Calculated properties

Crystal, Symmetry, Functional, Remark, Result
ZrSn₂O₆, P-31m, HSE06, -, theoretical lowest direct bandgap 5.06 eV
Bi₃ScSe₆, R-3, "DEVSIM, from AMSET on HSE06's bands", with a gap too narrow to bar tunnelling, NMOS drive current 106 μA/μm
ordered Cd₀.₅Zn₀.₅Se₀.₅S₀.₅, R3m, r2SCAN+rVV10, -, highest principal lattice thermal conductivity (LTC) at 300 K from an r2SCAN phonon BTE calculation 10.07 W/m·K
RuIr2, P-3m1, r2SCAN, -, heat of formation 0.0 eV/atom